First-principles data

Formula & System & Functional & Remark & Result \\
\hline
bond-breaking step NH$_{3}$* → NH$_{2}$* + hydrogen adatom on rhodium (111) with a preadsorbed PF$_{3}$ density of 3.0 nm⁻² & simulation cell of 1.01 nm² in the surface plane & harmonic transition-state theory on r²SCAN+rVV10//rev-vdW-DF2 & the same calculation in rev-vdW-DF2 missed its lab check on clean surfaces' barriers; the slab's lower magnetic state isn't used & log10(k$_{1}$/s⁻¹), forward step, T = 200 °C -1.2; log10(k$_{1}$/s⁻¹), forward step, T = 300 °C 1.2; log10(k$_{1}$/s⁻¹), forward step, T = 400 °C 2.8; lg(k$_{rev}$/s⁻¹) at 300 °C, site-normalised, unit coverages 2.0 \\
reaction AlH2(Me-amd)* → AlH(Me-amd)* + H* on Al/Ru-terminated RuAl(110) & Me-amd: N,N'-dimethylacetamidinate & harmonic transition-state theory on rev-vdW-DF2 & this method missed its lab check on barriers & log10(k$_{1}$/s⁻¹), forward step, T = 200 °C 12.1; log10(k$_{1}$/s⁻¹), forward step, T = 300 °C 12.3; log10(k$_{1}$/s⁻¹), forward step, T = 400 °C 12.4; common logarithm of the reaction probability per molecule striking the surface from the gas at 300 °C 0.0 \\
CH$_{3}$N(CH)CH$_{3}$* → N(CH$_{3}$)$_{2}$* + CH* step on Al-terminated D0₂₃ ZrAl$_{3}$(110) & - & harmonic transition-state theory on RPBE//rev-vdW-DF2 & - & log10(k$_{1}$/s⁻¹), forward step, T = 200 °C 7.0; log10(k$_{1}$/s⁻¹), forward step, T = 300 °C 8.2; log10(k$_{1}$/s⁻¹), forward step, T = 400 °C 9.0; lg(k$_{rev}$/s⁻¹) at 300 °C, site-normalised, unit coverages -4.7 \\
the reaction CH3CH(CH3)NCCH3* → CH3CH(CH3)NCCH2* + H* on Al/Cu-terminated η2-CuAl(001) (axes b < c < a) & - & harmonic transition-state theory on RPBE//rev-vdW-DF2 & - & log10(k$_{1}$/s⁻¹), forward step, T = 200 °C 0.4; log10(k$_{1}$/s⁻¹), forward step, T = 300 °C 2.5; log10(k$_{1}$/s⁻¹), forward step, T = 400 °C 3.9; lg(k$_{rev}$/s⁻¹) at 300 °C, site-normalised, unit coverages 4.9 \\
the reaction SiBr3N(CH3)2* → N(CH3)2* + SiBr3* on Si-terminated Mo5Si3(110) & - & harmonic transition-state theory on optB88-vdW//rev-vdW-DF2 & the same calculation in rev-vdW-DF2 missed its lab check on barriers; only an estimate, as no saddle converged; further bonds break past the saddle & log10(k$_{1}$/s⁻¹), forward step, T = 200 °C 12.4; log10(k$_{1}$/s⁻¹), forward step, T = 300 °C 12.3; log10(k$_{1}$/s⁻¹), forward step, T = 400 °C 12.3; lg(k$_{rev}$/s⁻¹) at 300 °C, site-normalised, unit coverages 1.0; common logarithm of the reaction probability per molecule striking the surface from the gas at 300 °C -0.1 \\
O transfer from adsorbed CH$_{3}$O to the Mo/Si-terminated tetragonal MoSi$_{2}$(110) surface to give CH$_{3}$* and O* & - & harmonic transition-state theory on RPBE//rev-vdW-DF2 & - & log10(k$_{1}$/s⁻¹), forward step, T = 200 °C -1.8; log10(k$_{1}$/s⁻¹), forward step, T = 300 °C 0.7; log10(k$_{1}$/s⁻¹), forward step, T = 400 °C 2.5; lg(k$_{rev}$/s⁻¹) at 300 °C, site-normalised, unit coverages -3.7 \\
reaction NiCp(NO)* → Ni(cyclo[CCHCHCHCH])(NO)* + H* on Al-terminated NiAl(100) & - & harmonic transition-state theory on rev-vdW-DF2 & this method missed its lab check on barriers; an adsorbate's ring lies on the surface, and has nearly left its metal; it probably has a faster way to split & log10(k$_{1}$/s⁻¹), forward step, T = 200 °C 1.9; log10(k$_{1}$/s⁻¹), forward step, T = 300 °C 4.0; log10(k$_{1}$/s⁻¹), forward step, T = 400 °C 5.4; lg(k$_{rev}$/s⁻¹) at 300 °C, site-normalised, unit coverages 0.1 \\
the reaction Mo(PhEt)* → Mo* + PhEt* on Mo(321) & PhEt: ethylbenzene & harmonic transition-state theory on rev-vdW-DF2 & this method missed its lab check on barriers; an adsorbate's ring lies on the surface, and has nearly left its metal; the barrier may be too low, as DFT didn't follow the whole path & log10(k$_{1}$/s⁻¹), forward step, T = 200 °C 3.9; log10(k$_{1}$/s⁻¹), forward step, T = 300 °C 5.6; log10(k$_{1}$/s⁻¹), forward step, T = 400 °C 6.7 \\
the reaction SiCl4* → SiCl3* + Cl* on Si-terminated PtSi(011) (axes b < a < c) precovered with 17.7 Pt per nm² & 1.58 nm² cell & harmonic transition-state theory on optB88-vdW//rev-vdW-DF2 & the same calculation in rev-vdW-DF2 missed its lab check on clean surfaces' barriers; the saddle is mainly another motion than the bond's breaking; may be too fast, as any rise to the separated fragments isn't counted & log10(k$_{1}$/s⁻¹), forward step, T = 200 °C 9.3; log10(k$_{1}$/s⁻¹), forward step, T = 300 °C 9.8; log10(k$_{1}$/s⁻¹), forward step, T = 400 °C 10.1; common logarithm of the reaction probability per molecule striking the surface from the gas at 300 °C -0.2 \\
splitting of surface-bound CH$_{3}$N into surface-bound CH$_{2}$N and one hydrogen adatom on the nickel/silicon-terminated (010) face of NiSi (b the shortest axis, c the longest) & - & harmonic transition-state theory on r²SCAN+rVV10//rev-vdW-DF2 & the same calculation in rev-vdW-DF2 missed its lab check on barriers; the barrier may be too low, as DFT didn't follow the whole path & log10(k$_{1}$/s⁻¹), forward step, T = 200 °C 0.2; log10(k$_{1}$/s⁻¹), forward step, T = 300 °C 2.4; log10(k$_{1}$/s⁻¹), forward step, T = 400 °C 3.9; lg(k$_{rev}$/s⁻¹) at 300 °C, site-normalised, unit coverages 5.0 \\
elementary step CH$_{3}$NCH$_{2}$* + * → CH$_{3}$NCH* + H* on Ni$_{2}$Al$_{3}$(10$\bar{1}$1) with Al termination & - & harmonic transition-state theory on r²SCAN+rVV10//rev-vdW-DF2 & the same calculation in rev-vdW-DF2 missed its lab check on barriers & log10(k$_{1}$/s⁻¹), forward step, T = 200 °C 7.5; log10(k$_{1}$/s⁻¹), forward step, T = 300 °C 8.6; log10(k$_{1}$/s⁻¹), forward step, T = 400 °C 9.3; lg(k$_{rev}$/s⁻¹) at 300 °C, site-normalised, unit coverages 5.5; common logarithm of the reaction probability per molecule striking the surface from the gas at 300 °C 0.0 \\
CH$_{3}$C(CH$_{2}$)CH$_{3}$* dissociation to CH$_{3}$C(CH$_{2}$)CH$_{2}$* + H* on the HfN(100) surface exposing both Hf and N & - & harmonic transition-state theory on r²SCAN+rVV10//rev-vdW-DF2 & the same calculation in rev-vdW-DF2 missed its lab check on barriers & log10(k$_{1}$/s⁻¹), forward step, T = 200 °C 3.4; log10(k$_{1}$/s⁻¹), forward step, T = 300 °C 5.0; log10(k$_{1}$/s⁻¹), forward step, T = 400 °C 6.1; lg(k$_{rev}$/s⁻¹) at 300 °C, site-normalised, unit coverages -2.1; common logarithm of the reaction probability per molecule striking the surface from the gas at 300 °C -0.2 \\